DFT results

Ba2Ca2BiPO [I4mm] by r2SCAN shifted to the HSE06 gap with spin–orbit coupling → static index of refraction (electronic only) 3.01, ε∞ 9.07, n at 589 nm 3.25, Δn(λ → ∞) 0.430, optical birefringence at 589 nm 0.018, E_onset (direct absorption, α = 1/μm) 0.43 eV
C8H15NO2 [P-1] by r2SCAN+rVV10 shifted to the HSE06 gap → static index of refraction (electronic only) 1.62, ε∞ 2.63, n at 589 nm 1.63, Δn(λ → ∞) 0.075, optical birefringence at 589 nm 0.080, Abbe number 69
Na3PuSb2Te6 [C2/m] by r2SCAN+rVV10 shifted to the HSE06 gap → static index of refraction (electronic only) 3.15, ε∞ 9.94, n at 589 nm 3.71, Δn(λ → ∞) 0.345, optical birefringence at 589 nm 0.620, E_onset (direct absorption, α = 1/μm) 1.84 eV
C8H14Cl2N2O2Pd [P-1] by r2SCAN+rVV10 shifted to the HSE06 gap → static index of refraction (electronic only) 1.71, ε∞ 2.94, n at 589 nm 1.74, Δn(λ → ∞) 0.069, optical birefringence at 589 nm 0.078, Abbe number 36
CePm2PN5 [I4/mcm] by r2SCAN shifted to the HSE06 gap → static index of refraction (electronic only) 3.32, ε∞ 11.1, n at 589 nm 2.34, Δn(λ → ∞) 0.092, optical birefringence at 589 nm 0.001, E_onset (direct absorption, α = 1/μm) 1.17 eV
IrH7F12 [C2/m] by r2SCAN+rVV10 shifted to the HSE06 gap → static index of refraction (electronic only) 1.53, ε∞ 2.35, n at 589 nm 1.55, Δn(λ → ∞) 0.044, optical birefringence at 589 nm 0.053, E_onset (direct absorption, α = 1/μm) 3.10 eV
ordered NaGa0.5Al0.5S2 [I-4] by r2SCAN shifted to the HSE06 gap → static index of refraction (electronic only) 2.04, ε∞ 4.17, n at 589 nm 2.11, Δn(λ → ∞) 0.038, optical birefringence at 589 nm 0.037, Abbe number 21
Rb2AuNpO6 [I4/mmm] by r2SCAN shifted to the HSE06 gap → static index of refraction (electronic only) 2.30, ε∞ 5.28, n at 589 nm 2.52, Δn(λ → ∞) 0.502, optical birefringence at 589 nm 0.741, E_onset (direct absorption, α = 1/μm) 3.01 eV
Sr2BiBr [R-3m] by r2SCAN shifted to the HSE06 gap with spin–orbit coupling → static index of refraction (electronic only) 2.67, ε∞ 7.14, n at 589 nm 2.72, Δn(λ → ∞) 0.039, optical birefringence at 589 nm 0.476, E_onset (direct absorption, α = 1/μm) 0.95 eV
C16H13NO7Zn [P-1] by r2SCAN+rVV10 shifted to the HSE06 gap → static index of refraction (electronic only) 1.83, ε∞ 3.33, n at 589 nm 1.89, Δn(λ → ∞) 0.459, optical birefringence at 589 nm 0.541, Abbe number 16
K8ZnTl10 [P4/nnc] by r2SCAN shifted to the HSE06 gap → static index of refraction (electronic only) 4.24, ε∞ 18.0, n at 589 nm 3.75, Δn(λ → ∞) 0.085, optical birefringence at 589 nm 0.289, E_onset (direct absorption, α = 1/μm) 0.57 eV
Fr2Se3 [Cmc2_1] by r2SCAN+rVV10 shifted to the HSE06 gap → static index of refraction (electronic only) 2.23, ε∞ 4.95, n at 589 nm 2.48, Δn(λ → ∞) 0.449, optical birefringence at 589 nm 0.840, E_onset (direct absorption, α = 1/μm) 1.78 eV
BiCdO2I [P2_1/m] by r2SCAN shifted to the HSE06 gap with spin–orbit coupling → static index of refraction (electronic only) 2.32, ε∞ 5.40, n at 589 nm 2.46, Δn(λ → ∞) 0.119, optical birefringence at 589 nm 0.139, Abbe number 12
BaDy2MnO5 [Pnma] by r2SCAN+U shifted to the HSE06 gap → static index of refraction (electronic only) 2.01, ε∞ 4.05, n at 589 nm 2.05, Δn(λ → ∞) 0.026, optical birefringence at 589 nm 0.030, Abbe number 35
CaPb2(BO3)2 [C2/m] by r2SCAN shifted to the HSE06 gap → static index of refraction (electronic only) 2.09, ε∞ 4.38, n at 589 nm 2.17, Δn(λ → ∞) 0.222, optical birefringence at 589 nm 0.257, Abbe number 20
BaV(BO3)2 [R-3] by r2SCAN+U shifted to the HSE06 gap → static index of refraction (electronic only) 1.94, ε∞ 3.78, n at 589 nm 2.02, Δn(λ → ∞) 0.166, optical birefringence at 589 nm 0.207, Abbe number 12
Na3Li3CoBr8 [R-3m] by r2SCAN+U+rVV10 shifted to the HSE06 gap → static index of refraction (electronic only) 1.78, ε∞ 3.16, n at 589 nm 1.81, Δn(λ → ∞) 0.004, optical birefringence at 589 nm 0.005, Abbe number 35
Cs2Pt3Se4 [Fmmm] by r2SCAN+rVV10 shifted to the HSE06 gap → static index of refraction (electronic only) 2.62, ε∞ 6.86, n at 589 nm 2.93, Δn(λ → ∞) 0.092, optical birefringence at 589 nm 0.075, E_onset (direct absorption, α = 1/μm) 2.31 eV
RbKSnBr4 [I4mm] by r2SCAN+rVV10 shifted to the HSE06 gap → static index of refraction (electronic only) 2.13, ε∞ 4.52, n at 589 nm 2.11, Δn(λ → ∞) 0.352, optical birefringence at 589 nm 0.233, E_onset (direct absorption, α = 1/μm) 1.48 eV
C5H6MnN2O6 [P21/c] by r2SCAN+U+rVV10 shifted to the HSE06 gap → static index of refraction (electronic only) 1.71, ε∞ 2.92, n at 589 nm 1.74, Δn(λ → ∞) 0.293, optical birefringence at 589 nm 0.324, Abbe number 30
LiMgAsO4 [Cmcm] by r2SCAN shifted to the HSE06 gap → static index of refraction (electronic only) 1.70, ε∞ 2.90, n at 589 nm 1.72, Δn(λ → ∞) 0.031, optical birefringence at 589 nm 0.031, Abbe number 59
C8H4N4S2 [P21/c] by r2SCAN+rVV10 shifted to the HSE06 gap → static index of refraction (electronic only) 2.02, ε∞ 4.08, n at 589 nm 2.14, Δn(λ → ∞) 0.506, optical birefringence at 589 nm 0.617, E_onset (direct absorption, α = 1/μm) 2.92 eV
YTeAt [Pmmn] by r2SCAN shifted to the HSE06 gap with spin–orbit coupling → static index of refraction (electronic only) 2.59, ε∞ 6.72, n at 589 nm 3.08, Δn(λ → ∞) 0.162, optical birefringence at 589 nm 0.441, E_onset (direct absorption, α = 1/μm) 2.16 eV
Gd2HfO5 [Pnma] by r2SCAN shifted to the HSE06 gap → static index of refraction (electronic only) 1.96, ε∞ 3.86, n at 589 nm 2.00, Δn(λ → ∞) 0.001, optical birefringence at 589 nm 0.001, Abbe number 44
C18H6F10 [P-1] by r2SCAN+rVV10 shifted to the HSE06 gap → static index of refraction (electronic only) 2.08, ε∞ 4.32, n at 589 nm 2.79, Δn(λ → ∞) 1.323, optical birefringence at 589 nm 2.745, E_onset (direct absorption, α = 1/μm) 2.34 eV
Na2PbSnF6 [R3] by r2SCAN shifted to the HSE06 gap with spin–orbit coupling → static index of refraction (electronic only) 1.68, ε∞ 2.82, n at 589 nm 1.71, Δn(λ → ∞) 0.005, optical birefringence at 589 nm 0.008, Abbe number 26
ordered Ga0.875Al0.125Sb [F-43m] by r2SCAN+rVV10 shifted to the HSE06 gap → static index of refraction (electronic only) 3.63, ε∞ 13.2, n at 589 nm 4.77, E_onset (direct absorption, α = 1/μm) 0.99 eV, calculated absorption onset relative to the band gap 0.06 eV, E_onset (direct absorption, α = 10/μm) 2.08 eV
C10H10BrNO3S [P-1] by r2SCAN+rVV10 shifted to the HSE06 gap → static index of refraction (electronic only) 1.78, ε∞ 3.17, n at 589 nm 1.84, Δn(λ → ∞) 0.336, optical birefringence at 589 nm 0.386, Abbe number 16
ZrTi2O6 [P1] by r2SCAN shifted to the HSE06 gap → static index of refraction (electronic only) 2.28, ε∞ 5.21, n at 589 nm 2.36, Δn(λ → ∞) 0.139, optical birefringence at 589 nm 0.160, Abbe number 24
Ag4PbP10 [R3m] by r2SCAN shifted to the HSE06 gap → static index of refraction (electronic only) 3.33, ε∞ 11.1, n at 589 nm 4.31, Δn(λ → ∞) 0.033, optical birefringence at 589 nm 0.325, E_onset (direct absorption, α = 1/μm) 1.79 eV
KInCl2 [P4/mmm] by r2SCAN+rVV10 shifted to the HSE06 gap → static index of refraction (electronic only) 2.00, ε∞ 4.01, n at 589 nm 2.20, Δn(λ → ∞) 0.002, optical birefringence at 589 nm 0.065, E_onset (direct absorption, α = 1/μm) 2.24 eV
CHCl3 [Pnma] by r2SCAN+rVV10 shifted to the HSE06 gap → static index of refraction (electronic only) 1.70, ε∞ 2.88, n at 589 nm 1.72, Δn(λ → ∞) 0.149, optical birefringence at 589 nm 0.158, Abbe number 52